In$_{7}$BiSb$_{2}$Te$_{6}$ (P3m1) | HSE06 | V/N 37.8 Å3/atom
Ag$_{2}$PdLi$_{2}$ (P4/mmm) | r2SCAN | phonon-limited resistivity at 300 K along the most conductive direction (r2SCAN) 4.49 μΩ cm
TaSbO$_{5}$ (Cc), temperature: 300 | HSE06 | highest principal lattice thermal conductivity at 300 K from the Peierls–Boltzmann equation with the HSE06 hybrid functional 17.96 W/m-K | orientation-averaged phonon thermal conductivity at 300 K excluding phonon-isotope scattering (BTE with the HSE06 hybrid functional) 13.81 W/m-K | relative weight of the four-phonon channel in the scattering of phonons that carry heat, from HSE06-based Boltzmann transport at 300 K 3.0 % | cutoff MFP giving half of the total lattice thermal conductivity at 300 K by the BTE with the HSE06 hybrid functional 79.4 nm | 300 K lattice thermal conductivity (LTC) along a from the Peierls–Boltzmann equation using HSE06 10.02 W/m-K | lattice thermal conductivity κ$_{b}$ at 300 K from HSE06 BTE calculations 14.16 W/m-K
TcW (211) (P4$_{2}$/mmc) | r2SCAN | surface formation energy 3.16 J/m2
CsAsO$_{3}$ (P$\bar{4}$2$_{1}$c) | DD-r2SCANH with spin-orbit coupling | bandgap difference (lowest direct − fundamental, DD-r2SCANH) 0.00 eV
CuAu-I-type Ga$_{2}$SbAs | G0W0 from r2SCAN, with spin-orbit coupling where it matters, at 300 K | DOS mass of holes m$_{dh}$ from G0W0 quasiparticle bands 0.23 m_0
ErCsO$_{2}$ (Pbca) | r2SCAN+rVV10 | bulk modulus B$_{0}$ 42 GPa
Sn$_{4}$Lu$_{2}$O$_{7}$ (P2$_{1}$) | r2SCAN | V/N 17.2 Å3/atom
SnCu$_{8}$Mg$_{3}$ (R3m) | r2SCAN | width of the spectral range with hyperbolic behavior 0.00 eV | C* (CIE L*C*h) 3 | L* 86 | a* (+ red, − green) 0.00 | b* 3 | plasma energy (minimum over polarisation directions) 5.06 eV
LiCaPdAgSb2 (R3m) | PBEsol | total magnetic moment per atom 0.00 Bohr magnetons per atom
Cs2HfMo3O12 (R32) | r2SCAN+U | E$_{f}$ -2.40 eV per atom
AlHf6N4 (R-3m) | PBEsol | G-modulus 118 GPa | elastic modulus (E) 296 GPa